the gas-phase dissociative ionization e⁻ + GeMe(vinyl) → GeMe + C2H3⁺ + 2 e⁻ was studied in r²SCAN-D4//ωB97X-D3(BJ) (remark: not checked against measurements), where its 0 K thermochemical threshold energy equals 11.75 eV.
Within PBEsol ΔSCF on r²SCAN+rVV10 geometries, an F atom (bonded to C; F-C 1.33 Å; one of 3 alike) of intact adsorbed hexafluorobutadiene on bare α-Al2O3(0001) (coverage 0.73 per nm²) (remark: not checked against measurements) is found to have a F 1s XPS chemical shift with respect to the F atom of gas-phase C₄F₆ that is bound to C and lies 1.31 Å from its non-hydrogen neighbour of -2.50 eV.
Within r²SCAN-D4//PBE0-D3(BJ), the gas-phase reaction GaMe2(OtBu) → GaMe2(OH) + Me2C=CH2 (remark: not checked against measurements) is found to have a 298 K reaction enthalpy of 58.8 kJ mol⁻¹.
Within ωB97M(2)//PBE0-D3(BJ), the gas-phase reaction Ti(NMe2)4(C2H4) → Ti(NMe2)4 + C2H4 (remark: not checked against measurements; a ligand is only loosely held) is found to have a bond dissociation enthalpy at 298 K of 10.6 kJ mol⁻¹.
plasma-free ALD of Mo metal on Mo(110) by successive pulses of Mo(CH₂CHCH₂)₄, O₃ and H₂ (doses: 10 Pa for 2 s then 100 Pa for 10 s then 100 Pa for 10 s, with 5 s purges) was studied in a mean-field microkinetic model on r²SCAN+rVV10//rev-vdW-DF2 (worse than guessing on published processes) (remark: this model missed its lab check; the precursor already loosens a ligand as it lands; the model has no sink for the precursor's carbon, so any that stays limits growth; saturation is unsure, as dense layers rebuild the surface; no growth of Mo, with solid MoO2 favoured; that may be false, as this functional puts deposition too far uphill), where its net Mo atom uptake per ALD cycle at 100 °C equals 0.00 atoms/nm² and its net Mo atom uptake per ALD cycle at 200 °C equals 0.00 atoms/nm².
Within RPBE//rev-vdW-DF2, the reaction CH2CC(O)CCHCHC* + O* → CHCC(O)CCHCHC* + OH* on Ir(111) (remark: not checked against measurements) is found to have a reaction energy at infinite separation of the adsorbed species of 0.09 eV.
HfO₂ (Pca2₁) doped with Ti at 9.38% of the cation sublattice (stress-free, one quasi-random Hf29Ti3O64 cell, uniform polarization reversal through the tetragonal structure) was studied in r²SCAN+rVV10 (remark: not checked against measurements; the tetragonal structure is distorted), where its energy barrier to polarisation reversal, ΔE_b equals 67.8 meV per formula unit, its energy offset of the reversed-polarization state from the starting state, without dopant migration equals 2.8 meV per formula unit and its P_s along c (ΔP/2) equals 53.2 μC/cm2.
Within DFT (r2SCAN), Mn substituting for Ru at the (110) antiphase boundary in AlRu (Pm3̄m) (with a shift of 1/2[1-11], after sliding sideways from the ideal structure) is found to have a d_NN(Mn), site closest to fault plane of 2.615 Å, a shortest bond length of Mn in the bulk-like region away from the fault of 2.671 Å and a ΔV_rel at a site remote from the fault plane of 1.6 Å³.
Within DFT (r2SCAN), LuPt (Pnma) (r2SCAN structure, axes b < c < a) is found to have a mean Fermi velocity v_F of 5.59 ×10⁵ m/s.
Tricarbonyl(trimethylenemethane)ruthenium adsorbed on a full inhibitor layer of hexafluoroacetylacetone (enol) (bound by Hhfac + NH2* → C5HO2F6* + NH3; 1.7 per nm²), less one molecule per cell, on amorphous Si₃N₄ film surface with NH₂ and NH site densities of 4.3 and 4.3 nm⁻², respectively (1.16 nm² cell) was studied in transition-state theory on ωB97M-V//r²SCAN+rVV10 (remark: not checked against measurements; one patch of a glass that a learned potential made; the slab has a lower form; with estimated vibrations), where its Arrhenius desorption activation energy of the intact molecule at 250 °C equals 0.72 eV, its decadic logarithm of the molecular desorption rate constant in s⁻¹ at 150 °C equals 9.0, its decadic logarithm of the molecular desorption rate constant in s⁻¹ at 250 °C equals 10.6 and its decadic logarithm of the molecular desorption rate constant in s⁻¹ at 350 °C equals 11.7.
defect complex of Al_Zn and H near the interface of amorphous HfO₂ on amorphous InGaZn₄O₇ (6.8 Å into the amorphous InGaZn4O7 from interface 1) was studied in HISS (remark: one site in one model; not checked against measurements), where its E_b(H) at E_F = E_V of a-InGaZn₄O₇ (vs. free H atom, E_b > 0 means bound) equals 5.27 eV, its E_b(H) at E_F = midgap of a-InGaZn₄O₇ (vs. free H atom, E_b > 0 means bound) equals 3.57 eV and its binding energy of H relative to a free H atom (positive if bound), Fermi level at the CBM of amorphous InGaZn₄O₇ equals 1.87 eV.
the ligand redistribution MoBr₄(g) + AlH₃(g) → MoHBr₃(g) + AlH₂Br(g) was studied in ωB97X-D3(BJ), where its transition-state entropy at 298 K and 1 bar (relative to the separated reactants, triplet path) equals -145.3 J/(mol K) and its zero-point contribution to the transition-state enthalpy (relative to the separated reactants, triplet path) equals 12.4 kJ/mol.
gaseous Zn(nPr) (name: propylzinc) was studied in ωB97X-D3(BJ), where its center-to-ligand Zn-C separation equals 2.050 Å.
Within rev-vdW-DF2//r²SCAN+rVV10, atomic O adsorbed on bare hexagonal La2O3(0001) (coverage 0.83 per nm²) (remark: not checked against measurements) is found to have an adsorbate binding energy E_b (more negative = stronger binding) of -3.12 eV and an adsorption energy relative to ½ O₂ of -0.04 eV.
Within r²SCAN+rVV10//rev-vdW-DF2, *CH₂OH → *CHOH + *H on NbSi₂(101̄2) (Si-terminated) (remark: not checked against measurements; the surface itself rearranges) is found to have a reaction energy at infinite separation of the adsorbed species of 0.33 eV.
The reaction [C4H7O2]* + Hf(NMe2)4 → NMe2* + [C4H7O2]Hf(NMe2)3* (Hf(NMe2)4 = tetrakis(dimethylamido)hafnium) at a full inhibitor layer of butanoic acid (bound by nPrCOOH → C4H7O2* + ½ H2; 6.3 per nm²) on pristine Ru(0001) (1.57 nm² cell) was studied in optB88-vdW//r²SCAN+rVV10 (remark: not checked against measurements; a surface atom is drawn up, over an unknown barrier; from a constrained structure, not a true saddle; its electronic state is in doubt), where its E_TS − E(separated reactants) equals 8.14 eV and its E_a from the adsorbed state equals 8.90 eV.
dissociative electron capture by gaseous InHBr₂ to give InBr₂⁻ and atomic hydrogen was studied in ωB97M-V//ωB97X-D3(BJ) (remark: not checked against measurements), where its 0 K thermochemical threshold energy equals -0.49 eV.
Nb–O bond cleavage in NbO(OH)₂-ONbO(OH)₂ (a cluster model of Nb₂O₅) by HF in aqueous solution (3 further explicit waters, etchant at 1 mol/L, an alternative to the lowest path found, a path on which the metal first binds the new group) was studied in r²SCAN-D4/SMD//B3LYP-D4 (remark: this method missed its lab check; rough, as a constrained structure stands in for a saddle; the metal has fewer neighbors than in many solids, so may react far more easily than its film; the metal may hold too few waters; ωB97M-V's barriers on metals are below measured ones; forms with a further bridge, which can be much lower, were left out), where its maximum Gibbs energy rise from the reactants or any minimum to a later transition state at 25 °C equals 73.5 kJ mol⁻¹.
Within DFT (r2SCAN), an O atom (bonded to 2 In and 1 Ga; 3.69 Å from the defect) at an O vacancy holding one H (charge -1; as H on metal; the missing O was bonded to 2 In, 1 Ga and 1 Zn; nearest metals In at 1.6 Å, In at 2.0 Å, Zn at 2.2 Å, Ga at 3.3 Å and Ga at 3.4 Å) in amorphous InGaZnO4 (remark: not checked against measurements; a learned potential made the glass; metals trap two of the electrons, and in HSE06 such forms are almost never as stable as charge +1; without the cell's charged background, about 0.2 eV higher per unit of positive charge; with the core hole its sign may differ) is found to have an O 1s XPS binding energy shift (initial-state approximation) referenced to the mean of all O sites in the defect-free film of -0.17 eV and an initial-state O 1s core-level shift (CLS) from the same atom's binding energy in the pristine structure of -0.24 eV.
Within rev-vdW-DF2, the reaction Al(CH3)2* → Al(CH3)* + CH3* on Al/Ni-terminated NiAl(110) precovered with 6.4 CH per nm² (0.94 nm² cell) (remark: this method missed its lab check on clean surfaces' barriers; the layer rearranges into a lower form than its reference; the layer has a lower arrangement that the search missed) is found to have a reverse barrier referenced to the products adsorbed separately of 0.22 eV.
Within DFT-PBEsol, P21/c Hf₀.₅Zr₀.₅O₂ with 6.25% of the cations replaced by Y, charge-balanced by O vacancies at 1.56% site concentration (clamped to the polar phase's (111) plane at +2% biaxial strain, in its own lowest orientation, one quasi-random Hf15Zr15Y2O63 cell) (remark: not checked against measurements) is found to have a ⟨ε^S⟩, static relative permittivity of 20.1, a static ε^S_33 in the film frame, long axis at ~55° and twofold axis at ~55° to the film normal, normal within the obtuse monoclinic angle of 20.6, a direction-averaged optical permittivity of 5.19, a smallest principal component of the clamped static dielectric tensor of 17.1, an intermediate principal static dielectric constant at constant strain of 21.4 and a largest principal low-frequency dielectric constant, clamped (fixed strain) of 21.9.
rutile ZnF2 (P42/mnm) was studied in RPBE//rev-vdW-DF2 (remark: not checked against measurements), where its E_f equals -2.19 eV/atom. Experiment gives it a formation enthalpy of -764 kJ/mol, or -2.64 eV/atom (298 K).
wurtzite GaN with Mg on 6.25% of the cation sites and W on 2.08% of the cation sites (stress-free, one quasi-random Ga44Mg3WN48 cell) was studied in DFT (LDA) (remark: the same calculation in r2SCAN+rVV10 missed its lab check), where its electronic dielectric constant in the basal plane equals 5.80 and its ion-clamped dielectric constant parallel to c equals 6.05.
An In atom (neighbours O at 2.01, 2.14, 2.19 and 2.25 Å; H at 1.83 Å; nearest metal In at 3.22 Å; 1.83 Å from the defect) at an O vacancy holding one H (charge +1; as H on metal; the missing O was bonded to 3 In and 1 Zn; nearest metals In at 2.0 Å, Zn at 2.5 Å, In at 2.6 Å, In at 2.8 Å and In at 3.0 Å) in amorphous indium-zinc oxide (5:1 In:Zn) was studied in HSE06 on r²SCAN geometries (remark: such values missed their lab check, which had only other elements; a learned potential made the glass; the sign means little, as η is near 1), where its C_Q (e²qQ/h) of ¹¹⁵In equals 201 MHz and its electric field gradient asymmetry parameter equals 0.95.